* ZrTiN2O (space group Fmm2): SCAN+rVV10 ΔH_mix relative to Zr2N2O (I4/mmm) and Ti2N2O (I4/mmm) 29.93 meV/atom